Simulation summary

Formula; Symmetry; System; experiment; Functional; Remark; Result
intermetallic CsRbCd2Bi2; P4mm; -; -; HSE06 hybrid DFT; doubtful: it includes the strain energy of another functional's geometry; ΔEf -0.39 eV per atom
calcium silicofluoride; R-3; -; -; r2SCAN meta-GGA; doubtful: it relaxed to a cell whose proportions differ from the given one's by over 8%; me* 0.58 m_0
arsenic(II) sulfide; P-3m1; -; -; r2SCAN0; -; theoretical minimum direct band gap 0.978 eV
InB6As7; R3; -; -; r2SCAN meta-GGA; -; atomic volume 15.4 Å^3/atom
chalcopyrite copper gallium ditelluride; I-42d; +1% uniaxial strain along [110]; CuGaTe2 (I-42d): band gap 1.24 eV (300 K, p-type); B1WC; -; theoretical energy band gap 1.21 eV
RbTiBr3 (rubidium titanium bromide); P63/mmc; -; -; GGA-PBEsol; -; ΔEf -1.51 eV per atom
intermetallic Ta9Ir; C2/m; +2% uniaxial strain along [010]; -; SevenNet-l3i5 (machine-learned potential); -; atomic volume 18.0 Å^3/atom
CoNiSi2 (cobalt nickel silicide); Pmn21; +5.4% shear strain between [010] and [001]; -; AM05; -; electronic DOS in a window of about ±0.4 eV centered on the Fermi energy 0.429 states/eV per atom